Crystal, Case, Functional, Remark, Quadrupole coupling C_Q of ⁷¹Ga [MHz], Field-gradient asymmetry η
reduced-density amorphous InGaZnO4 (ρ = 5.24 g cm⁻³), "Ga atom (bonded to 4 O; 2.91 Å from the defect) at an O vacancy (charge 0; the missing O was bonded to 2 In and 1 Ga; nearest metals In at 1.7 Å, In at 1.8 Å, Ga at 2.2 Å, Ga at 2.9 Å and In at 3.4 Å)", r2SCAN, "such values missed their lab check; a learned potential made the glass; the sign means little, as η is near 1", 10.9, 0.95